First-principles data

formula  space group  theory  result  experimental value
tungsten molybdenum bromide (WMo2Br12)  P-31m  r2SCAN+U+rVV10  hole mass (in the ab plane) 4.7 m_e; hole mass (along c) 3.0 m_e  -
TlCuGaF6  C2  r²SCAN  hole mass (at 7° from [10−1]) 26 m_e  -
ZrIBr  P21/m  r2SCAN+rVV10  hole mass (at 18° from [10−1]) 0.55 m_e; hole mass (along b) 1.1 m_e; hole mass (at 14° from [101]) 1.2 m_e  -
rubidium cadmium thorium selenide (Rb2CdThSe4)  P2/m  r2SCAN+rVV10  hole mass (along b) 0.39 m_e; hole mass (at 4° from the normal to the bc plane) 1.9 m_e; hole mass (at 4° from c) 5.8 m_e  -
calcium erbium silver telluride (CaErAgTe3)  P21/m  r2SCAN+rVV10  hole mass (along b) 0.18 m_e; hole mass (normal to the bc plane) 1.1 m_e; hole mass (along c) 2.3 m_e  -
TlInP2Se6  P-1  r2SCAN+rVV10  hole mass (at 7° from [111]) 0.78 m_e; hole mass (at 19° from a) 1.9 m_e; hole mass (at 30° from b) 6.0 m_e  -
cesium bismuth fluoride (Cs3BiF6)  P21/c  r²SCAN  hole mass (along b) 3.6 m_e; hole mass (at 2° from a) 4.0 m_e; hole mass (at 2° from the normal to the ab plane) 5.0 m_e  -
TlSnPS4  Pna21  r2SCAN+rVV10  hole mass (along b) 1.3 m_e; hole mass (along a) 1.3 m_e; hole mass (along c) 2.1 m_e  -
cesium bismuth cobalt chloride (CsBiCo2Cl8)  R-3  r2SCAN+U+rVV10  hole mass (in the ab plane) 14 m_e; hole mass (along c) 33 m_e  -
yttrium tungsten nitride (YWN3)  P21/m  r²SCAN  hole mass (at 5° from a) 0.84 m_e; hole mass (along b) 1.1 m_e; hole mass (at 5° from the normal to the ab plane) 1.7 m_e  -
57R-SiC  -  r²SCAN  hole mass (in the ab plane) 1.2 m_e; hole mass (along c) 3.1 m_e  SiC (4H, P63mc): hole mass = 0.66 m_e (in the basal plane, uppermost valence band, optically detected cyclotron resonance), hole mass = 1.75 m_e (along c, 298 K)
Nb3IBr7  P3m1  r2SCAN+rVV10  hole mass (in the ab plane) 6.6 m_e; hole mass (along c) 17 m_e  -
ordered AgIn0.5Ga0.5TeSe  C2  r2SCAN+rVV10  hole mass (at 17° from c) 0.61 m_e; hole mass (along b) 0.65 m_e; hole mass (at 17° from the normal to the bc plane) 0.78 m_e  -
AgBF4  Cmcm  r²SCAN  hole mass (along c) 4.4 m_e; hole mass (along a) 11 m_e  -
C8H8BrNO2  P21  r2SCAN+rVV10  hole mass (at 16° from a) 10 m_e; hole mass (at 16° from the normal to the ab plane) 20 m_e; hole mass (along b) 21 m_e  -
KSn2(AsO4)3  R-3c  r²SCAN  hole mass (in the ab plane) 2.6 m_e; hole mass (along c) 7.6 m_e  -
ordered Hg0.5Cd0.5O  R-3m  r²SCAN  hole mass (in the ab plane) 1.5 m_e; hole mass (along c) 0.95 m_e  -
strontium bismuth gallium oxide (Sr2BiGaO6)  P21/c  r²SCAN  hole mass (at 14° from [10−1]) 1.9 m_e; hole mass (at 21° from [101]) 2.0 m_e; hole mass (along b) 2.3 m_e  -
double perovskite Sr2CdTeO6  -  r²SCAN  hole mass (along b) 3.4 m_e; hole mass (at 24° from the normal to the ab plane) 3.9 m_e; hole mass (at 11° from [10−1]) 5.4 m_e  -
Sr2IO5  C2  r²SCAN  hole mass (along b) 6.3 m_e; hole mass (at 3° from c) 15 m_e  -
K3AgPb2O6  C2/m  r²SCAN  hole mass (at 13° from [10−1]) 1.6 m_e; hole mass (at 9° from [101]) 9.6 m_e; hole mass (along b) 18 m_e  -
FrRbSnO3  C2/c  r²SCAN  hole mass (along c) 0.74 m_e; hole mass (along b) 34 m_e  -
C14H21NO3  P21  r2SCAN+rVV10  hole mass (along b) 5.9 m_e; hole mass (at 2° from the normal to the bc plane) 41 m_e  -
calcium mercury fluoride (CaHgF5)  C2/c  r²SCAN  hole mass (along c) 1.6 m_e; hole mass (along b) 5.3 m_e  -